Task: estimate the GGA-PBEsol result for intermetallic TiAu2 (space group I4/mmm, no. 139) (biaxially strained by +1.2% in the (100) plane) (remark: without LO-TO splitting).
Answer: highest zone-center phonon 220 cm⁻¹

Q: What does GGA-PBEsol give for intermetallic Ti2Pt (space group I4/mmm, no. 139) (remark: without LO-TO splitting)?
A: The highest zone-center phonon is 327 cm⁻¹.

Q: What does r²SCAN give for Pt3Au2Cu (space group P-3m1) (-1.5% uniaxial strain along [1-100]) (remark: without LO-TO splitting)?
A: The highest zone-center phonon is 240 cm⁻¹.

Task: estimate the PET-OMat-S (machine-learned potential) result for yttrium ruthenium silicide (YRuSi) (space group P4/nmm, no. 129) (remark: without LO-TO splitting).
Answer: highest zone-center phonon 343 cm⁻¹

Task: estimate the r²SCAN result for strontium hafnium oxide (space group Cmcm, no. 63) (+3% biaxial (010) strain at constant perpendicular cell length) (remark: without LO-TO splitting).
Answer: highest zone-center phonon 774 cm⁻¹

Q: What does PET-OMAD-S (machine-learned potential) give for TaZnGa2 (space group P4/mmm) (remark: without LO-TO splitting)?
A: The highest zone-center phonon is 213 cm⁻¹.

Q: What does r²SCAN give for Ag3AsSe4 (space group P-43m) (-0.8% biaxial strain in the (111) plane) (remark: without LO-TO splitting)?
A: The highest zone-center phonon is 236 cm⁻¹.

Task: estimate the rVV10 result for HgAlSF (space group P3m1, no. 156) (remark: without LO-TO splitting).
Answer: highest zone-center phonon 816 cm⁻¹